DFT results

[r2SCAN+rVV10] MgNi3S4 in P-43m, +4.5% shear strain between [001] and [110]: calculated E_gap = 0.00 eV
[r²SCAN] LiCu₃TiTe₄ in P4̄3m, +1.5% biaxial strain in the (111) plane: cell volume per atom = 25.5 Å3/atom
[r2SCAN-L] Sn₂SSeTe₂ in P3m1, +2% biaxial strain in the (0001) plane, other dimensions held: near-Fermi-level density of states (DOS, window half-width ≈ 0.2 eV) = 0.183 states/eV per atom
[DD-RSH-CAM] AlNH2 in P3m1: calculated E_gap = 7.17 eV
[optB88-vdW] Na₂InGaH₄ in Amm2: cell volume per atom = 16.2 Å3/atom
[PET-OMAD-S (machine-learned potential)] SrBrCl in F4̄3m: mixing energy relative to SrCl₂ and SrBr₂ in the Fm3̄m structure = 15.46 meV/atom
[PET-OMat-S (machine-learned potential)] TaV₂C₃ in P4/nmm: cell volume per atom = 9.9 Å3/atom
[r²SCAN] CsZnAlF₆ in P312: formation energy from the elements = -3.29 eV atom⁻¹
[PBEsol] Ba2Ru4Ge2AsP in Amm2: cell volume per atom = 20.0 Å3/atom
[PBEsol] CsMgBeBr5 in P1 (remark: without LO-TO splitting): highest optical phonon frequency at Γ = 553 1/cm
[HSE06] Mn₂As in P4/nmm, on the lattice of Mn2Sb: magnetic moment = 3.00 μB/atom
[PBEsol+D3(BJ)] half-Heusler LiZnAs, at 6 GPa: cell volume per atom = 15.2 Å3/atom
[r2SCAN+SOC] Hf₄ZrRh in P4/mmm: formation energy from the elements = -0.29 eV atom⁻¹
[r²SCAN] Mg₅OSe₄ in Immm: electron effective mass m* = 0.22 m_0
[r²SCAN] Na₂Te₅ in C2/m: a-axis length = 9.964 Å, cell parameter along the b axis = 8.788 Å, c lattice constant = 5.906 Å, calculated density = 4.736 g/cm^3, mean distance to the closest neighbouring atom = 2.966 Å, β angle of the conventional unit cell = 112.0 deg
[PET-OMat-S (machine-learned potential)] BaGe₂Si₂ in P3̄m1: K_0 = 44 GPa